Computed values

r2SCAN+rVV10 gives HfS2 (P-3m1) with N on 1.04% of the S sites (3.1×10²⁰ cm⁻³) (bulk layered crystal, periodic array of neutral dopants, at the undoped r2SCAN+rVV10 lattice) (remark: not checked against measurements) a mean normal strain (εxx + εyy + εzz)/3 on freeing the cell of -0.208 %, a relative c-axis expansion expected on cell optimization of -0.478 %, a relative linear expansion perpendicular to c expected on cell optimization of -0.072 %, a fractional lattice constant change divided by dopant number density of -6.69 Å3 and a theoretical Eg(strained) − Eg(unstrained) for the dopant-induced lattice strain alone of -0.027 eV.
DFT-r2SCAN gives GaN (P63mc) with Sc on 2.78% of the Ga sites (1.2×10²¹ cm⁻³) (periodic array of neutral dopants, at the undoped r2SCAN lattice) (remark: not checked against measurements) a mean normal strain (εxx + εyy + εzz)/3 on freeing the cell of 0.232 %, a relative c-axis expansion expected on cell optimization of 0.133 %, a relative linear expansion perpendicular to c expected on cell optimization of 0.282 %, a fractional lattice constant change divided by dopant number density of 1.90 Å3 and a theoretical Eg(strained) − Eg(unstrained) for the dopant-induced lattice strain alone of -0.042 eV.
DFT-r2SCAN gives Ge (Fd-3m) with V on 1.56% of the Ge sites (6.8×10²⁰ cm⁻³) (periodic array of neutral dopants, at the undoped r2SCAN lattice) a mean normal strain (εxx + εyy + εzz)/3 on freeing the cell of 0.099 % and a fractional lattice constant change divided by dopant number density of 1.45 Å3.
r2SCAN+rVV10 predicts that 2H-WSe2 (P63/mmc) with a substitutional Hf_W density of 6.7×10²⁰ cm⁻³ (4.17% of the W sublattice) (neutral impurities arranged periodically in the bulk layered host, at the pure host's r2SCAN+rVV10 lattice constants) (remark: not checked against measurements; rough, as the carriers share unlike valleys) has a mean normal strain (εxx + εyy + εzz)/3 on freeing the cell of 0.135 %, a relative c-axis expansion expected on cell optimization of -0.727 %, a relative linear expansion perpendicular to c expected on cell optimization of 0.567 %, a fractional lattice constant change divided by dopant number density of 2.02 Å3 and a theoretical Eg(strained) − Eg(unstrained) for the dopant-induced lattice strain alone of -0.040 eV.
DFT-r2SCAN gives AlP (F-43m) with 6.25% of the P atoms replaced by O (1.5×10²¹ cm⁻³) (periodic dopant array, charge state q = 0, cell fixed to the undoped r2SCAN lattice, local symmetry 3m) (remark: not checked against measurements) a mean normal strain (εxx + εyy + εzz)/3 on freeing the cell of -0.832 %, a fractional lattice constant change divided by dopant number density of -5.47 Å3 and a theoretical Eg(strained) − Eg(unstrained) for the dopant-induced lattice strain alone of -0.045 eV.